{"formula": "monoclinic Cd3 Se1 Te2", "sg": "Cc", "xc": "HSE", "minimum nearest-neighbour distance [angstrom]": 2.673}
{"formula": "monoclinic Ag1 In1 Sn3", "sg": "C2/m", "xc": "r²SCAN", "minimum nearest-neighbour distance [angstrom]": 2.956}
{"formula": "monoclinic Hf2 Ni2 Zn3", "sg": "C2/m", "xc": "r²SCAN", "minimum nearest-neighbour distance [angstrom]": 2.447}
{"formula": "monoclinic Mo3 V8", "sg": "C2/m", "xc": "r²SCAN", "minimum nearest-neighbour distance [angstrom]": 2.504}
{"formula": "monoclinic Au1 Ba1 Sc1 Te3", "sg": "P2_1/m", "xc": "HSE", "minimum nearest-neighbour distance [angstrom]": 2.778}
{"formula": "monoclinic Co4 Ni1", "sg": "C2/m", "xc": "GGA-PBEsol", "minimum nearest-neighbour distance [angstrom]": 2.436}
{"formula": "monoclinic As1 Cd1 Sb1 Sn1", "sg": "Cc", "xc": "r²SCAN", "minimum nearest-neighbour distance [angstrom]": 2.643}
{"formula": "monoclinic Al1 N3 Sc2", "sg": "P2_1/m", "xc": "r²SCAN", "minimum nearest-neighbour distance [angstrom]": 2.089}
{"formula": "monoclinic Al2 Sc3 Zn4", "sg": "C2/m", "case": "(0 1 0) surface plane, 4.3 Å film", "xc": "r²SCAN", "remark": "doubtful: the cells may differ in a second way, such as a distortion that only some of them made, so their differences needn't come from the stated change", "minimum nearest-neighbour distance [angstrom]": 2.562}
{"formula": "monoclinic CsSnCl3", "sg": "P2_1/c", "xc": "GGA-PBEsol", "minimum nearest-neighbour distance [angstrom]": 2.517}
{"formula": "monoclinic Au1 Bi2 In6", "sg": "P2/m", "xc": "r²SCAN", "minimum nearest-neighbour distance [angstrom]": 2.824}
{"formula": "monoclinic Bi1 La1 O3", "sg": "P2_1/c", "xc": "GGA-PBEsol", "minimum nearest-neighbour distance [angstrom]": 2.195}
{"formula": "monoclinic In1 Mg3 Zn1", "sg": "C2/m", "xc": "GGA-PBEsol", "minimum nearest-neighbour distance [angstrom]": 2.581}
{"formula": "Rb2VSe5", "sg": "C2", "xc": "r²SCAN", "remark": "not the ground state", "minimum nearest-neighbour distance [angstrom]": 2.258}
{"formula": "SrGeN2", "sg": "P21/c", "xc": "HSE", "minimum nearest-neighbour distance [angstrom]": 1.825}
{"formula": "monoclinic Ba1 Cu1 Sb1 Te3", "sg": "P2_1/m", "xc": "GGA-PBEsol", "minimum nearest-neighbour distance [angstrom]": 2.597}